1. wurtzite SiC (10-10), slab thickness 10.7 Å, H-passivated: r²SCAN+rVV10 (remark: doubtful: it includes the strain energy of another functional's geometry) excess energy per unit surface area vs. the bulk and free H2 molecules 0.173 J m-2
2. zinc-blende SiGe (110), slab thickness 7.8 Å, H-passivated: DFT (PBE) (remark: doubtful: it includes the strain energy of another functional's geometry) excess energy per unit surface area vs. the bulk and free H2 molecules 0.227 J m-2